crystal & symmetry & system & functional & result \\
\hline
TbCo2Si2 & I4/mmm, no. 139 & - & r²SCAN & Fermi-level density of states 0.44 per eV per atom \\
LaNiPdSnAs & P4/nmm, No. 129 & - & r²SCAN & Fermi-level density of states g(E$_F$) in the presence of SOC 0.49 per eV per atom \\
PaTc$_2$Ga & P4/mmm, No. 123 & - & r²SCAN & reflection dip wavelength λ$_{dip}$ 650 nm; reflectivity at the dip 51 % \\
Y$_3$Mg$_3$RhPtCu & P$\bar{6}$, No. 174 & - & r²SCAN & number of electrons in occupied 4d states per Y atom 2.2; centroid of the occupied Y 4d PDOS (E$_F$ = 0) -2.17 eV; number of electrons in occupied 4d states per Rh atom 8.6; centroid of the occupied Rh 4d PDOS (E$_F$ = 0) -2.36 eV; number of electrons in occupied 5d states per Pt atom 9.1; centroid of the occupied Pt 5d PDOS (E$_F$ = 0) -3.53 eV \\
Gd2RuOsP2O2 & P-4m2 & 155Gd Mössbauer spectrum & r²SCAN & isomer shift δ at the Gd site referred to a source embedded in SmPd$_3$ 0.53 mm/s; eQV_zz(Gd) 4.22 mm/s; zz component of the Gd electric-field-gradient tensor in its principal axis system 9.59 ×10²¹ V/m²; (V$_{xx}$ − V$_{yy}$)/V$_{zz}$ at the Gd site 0.05 \\
Sr2MgIn4Ga3 & P-4m2 & - & r²SCAN & zz component of the Sr electric-field-gradient tensor in its principal axis system 2.06 ×10²¹ V/m²; (V$_{xx}$ − V$_{yy}$)/V$_{zz}$ at the Sr site 0.96; Sr quadrupolar coupling constant C$_Q$ (absolute value) 15.2 MHz; position of the highest-frequency peak in the strontium NQR spectrum 2.33 MHz; zz component of the Mg electric-field-gradient tensor in its principal axis system -1.44 ×10²¹ V/m²; (V$_{xx}$ − V$_{yy}$)/V$_{zz}$ at the Mg site 0.00 \\
ThPu$_2$C$_2$ & R$\bar{3}$m, No. 166 & - & r²SCAN & shortest Pu–C bond length 2.42 Å; shortest Th–C bond length 2.69 Å \\
BaCu$_2$Ge$_3$O$_9$·H$_2$O & Cmcm, No. 63 & - & HSE & size of the largest magnetic moment inside any copper atomic sphere 0.75 Bohr magnetons; size of the largest magnetic moment inside any oxygen atomic sphere 0.13 Bohr magnetons \\
Ba$_5$Ge$_2$ & C2/c, No. 15 & - & r²SCAN & avg. Bader charge (Ba) 0.94 e; avg. Bader charge (Ge) -2.20 e \\
Na15SnGe8P & Cmcm & - & r2SCAN shifted to the HSE06 gap & refractive index along the a axis at 589 nm 3.34; index of refraction along b at a wavelength of 589 nm 4.04; index of refraction for c-polarized light (589 nm) 4.10 \\
Cu$_4$MgGa$_2$Al$_2$O$_4$(AsO$_4$)$_4$ & P1, No. 1 & - & r2SCAN+U & number of electrons in occupied 2p states per O atom 5.1; centroid of the occupied O 2p PDOS (E$_F$ = 0) -5.13 eV \\
CsKPtSe$_2$ & Imm2, No. 44 & - & r2SCAN+rVV10 & number of electrons in occupied 4p states per Se atom 4.8; occupied Se 4p band centre relative to the VBM -2.71 eV \\
EuNbF$_6$ & R$\bar{3}$m, No. 166 & - & r²SCAN & ΔE$_{hull}$ 75 meV atom⁻¹; cohesive energy E$_c$ 5.31 eV per atom; density ρ 3.57 g cm⁻³ \\
Mn(SO4)2 & R3 & - & r2SCAN+U shifted to the HSE06 gap & calculated E$_{onset}$ − E$_g$ 0.12 eV; photon energy at which the direct absorption coefficient reaches 10 μm⁻¹ 2.29 eV; direct contribution to the absorption coefficient at 589 nm 1.2 per μm; ideal solar cell efficiency for a 0.5 μm thick absorber with direct absorption only 19.3 % \\
TlTbP$_2$Se$_6$ & P2$_1$, No. 4 & - & r2SCAN+rVV10 & incompressibility 30 GPa \\
Ra$_2$PBr & R$\bar{3}$m, No. 166 & - & r2SCAN+rVV10 shifted to the HSE06 gap & zero-frequency electronic refractive index 2.29; electronic dielectric constant 5.25; real refractive index (589 nm) 2.65; static electronic birefringence 0.025; birefringence value (Δn) at λ = 589 nm 0.122; photon energy at which the direct absorption coefficient reaches 1 μm⁻¹ 1.95 eV \\